Computed values

Calculations on in-plane diffusion of the O interstitial within the (113) twin boundary in C54 TiSi₂ (in the a<b<c setting) with r2SCAN meta-GGA (remark: not checked against measurements) yield a migration barrier (along [1-10]) of 1.81 eV, a migration barrier (in the plane, perpendicular to [1-10]) of 1.81 eV, a migration barrier in the easiest direction minus the bulk's of 1.35 eV and a migration barrier in the easiest direction minus the bulk's, plus the segregation energy of -0.76 eV.
Calculations on an In atom (bonded to 5 O; to 6 O without the defect; 3.34 Å from the defect) at an O vacancy (charge +2; the missing O was bonded to 3 In and 1 Ga; nearest metals In at 2.2 Å, In at 2.3 Å, In at 2.5 Å, Ga at 2.6 Å and Ga at 3.1 Å) in amorphous In-Ga-Zn-O (In:Ga:Zn = 2:1:3) with r2SCAN meta-GGA (remark: not checked against measurements; a learned potential made the glass; without the cell's charged background, about 0.2 eV higher per unit of positive charge; with the core hole its sign may differ) yield an initial-state In 1s binding-energy shift (relative to its element's mean in the defect-free film) of -0.17 eV and an initial-state In 1s binding-energy shift (relative to the same atom without the defect) of 0.00 eV.